Calculated properties

formula  symmetry  system  method  result
Sc4Sb3Se  Cmmm  -  WC  near-Fermi-level density of states (DOS, window half-width ≈ 0.2 eV) 0.330 states/eV per atom
Cr2Te2ClI  Pmm2  -  optB88-vdW  near-Fermi-level density of states (DOS, window half-width ≈ 0.2 eV) 0.264 states/eV per atom; spin polarisation of the electronic states near the Fermi level 72.85 %; maximum local spin moment 3.134 Bohr magnetons
Co7Ti2  Fmmm  -  GGA-PBEsol  near-Fermi-level density of states (DOS, window half-width ≈ 0.2 eV) 1.361 states/eV per atom; spin polarisation of the electronic states near the Fermi level -53.01 %; polycrystalline shear modulus in the Voigt-Reuss-Hill approximation 72.41 GPa; modulus of elasticity (Hill average) 195.1 GPa; maximum local spin moment 1.311 Bohr magnetons; Voigt-Reuss-Hill Poisson ratio ν_VRH 0.347
CaCoSb2  P4/nmm  at 4 GPa  GGA-PBEsol  near-Fermi-level density of states (DOS, window half-width ≈ 0.2 eV) 0.541 states/eV per atom; spin polarisation of the electronic states near the Fermi level 11.34 %; maximum local spin moment 0.553 Bohr magnetons; orbital magnetic moment μL of the most magnetic species 0.039 Bohr magnetons
NbInS3  P2_1/m  +1% biaxial strain in the (100) plane, other dimensions held  LDA  near-Fermi-level density of states (DOS, window half-width ≈ 0.2 eV) 0.214 states/eV per atom
VTiN2  R-3m  -0.75% biaxial strain in the (0001) plane  GGA-PBEsol  near-Fermi-level density of states (DOS, window half-width ≈ 0.2 eV) 0.568 states/eV per atom; elastic strain energy 1.885 meV atom⁻¹; average in-plane stress (tensile positive) -4.264 GPa
Ni3VHf2  R-3m  -  HSE  near-Fermi-level density of states (DOS, window half-width ≈ 0.2 eV) 0.708 states/eV per atom
Zn5PdIr2  I4/mmm  -  vdW-DF-C09  near-Fermi-level density of states (DOS, window half-width ≈ 0.2 eV) 0.267 states/eV per atom